Computed values

CO on the 0.25 ML fcc-O (2×2) precovered Pt(111) surface, undissociated, 0.94 molecules/nm²; RPBE (remark: at best metastable, as a reacted form is lower in r2SCAN+rVV10; a bond of the surface opens); length of the shortest adsorbate-to-surface C-O bond 1.29 Å